When Fe3 Li3 Ni1 O8 (R$\bar{3}$m, No. 166) is calculated with r²SCAN+U, the electron effective mass is 1.30 m_e.

We ran DFT-r2SCAN on B2 O6 Sn1 Zn1 (R$\bar{3}$, No. 148) and found that its electron effective mass is 0.54 m_e.

When Ba2Ru7O18 (P-1) is calculated with DFT-r2SCAN, the electron effective mass is 5.60 m_e.

When Ag1 K1 O1 Rb2 (P4/mmm, No. 123) is calculated with r²SCAN+rVV10, the electron effective mass is 0.37 m_e.

When Ag5 Cl2 S4 V1 (Amm2, No. 38) is calculated with DFT-r2SCAN, the electron effective mass is 0.56 m_e.

When Nd4 Ni3 O8 (I4/mmm, No. 139) is calculated with r²SCAN+U, the electron effective mass is 2.30 m_e.

We ran DFT-r2SCAN on Cs1 F5 S1 (P2$_1$/m, No. 11) and found that its electron effective mass is 3.20 m_e.

When Hf1 Mn2 Se4 (P4$_1$22, No. 91) is calculated with DFT-r2SCAN, the electron effective mass is 0.38 m_e.

When Br6 Mg1 Na1 Pm1 (P$\bar{3}$1c, No. 163) is calculated with r²SCAN+rVV10, the electron effective mass is 2.30 m_e.

We ran r²SCAN+U+rVV10 on I4 Li2 Mn1 (I$\bar{4}$2m, No. 121) and found that its electron effective mass is 29.00 m_e.

When cobalt sulfoantimonide (CoSbS) (Pca2$_1$, No. 29) is calculated with DFT-r2SCAN, the electron effective mass is 1.90 m_e.

We ran r²SCAN+rVV10 on C$_{10}$H$_{15}$ClN$_4$O$_2$S (P$\bar{1}$, No. 2) and found that its electron effective mass is 7.70 m_e.